aqueous [BF(OH)2-OH]⁻ (before any attack on the bond shown by the dash) was studied in ωB97M-V/SMD//B3LYP-D4, where its B-O Wiberg bond order (bond to the leaving group) equals 0.79, its intrinsic atomic orbital charge on the central B equals 0.96 e, its intrinsic atomic orbital charge on the leaving O equals -0.85 e, its HOMO energy equals -10.556 eV and its LUMO energy (may be a diffuse state) equals 0.784 eV.
Within ωB97M-V/SMD//B3LYP-D4, the first transition state in the aqueous cleavage of the B-O bond of [B(OH)3-OSiH3]⁻ (a cluster model of borosilicate glass) by OH⁻ (3 further explicit waters, etchant at 1 mol/L, dissociative path; at this point: B-O breaks) (remark: continuum solvation is poor at so high a charge) is found to have a B-O Wiberg bond order (bond to the leaving group) of 0.27, an intrinsic atomic orbital charge on the central B of 0.88 e and an intrinsic atomic orbital charge on the leaving O of -1.00 e.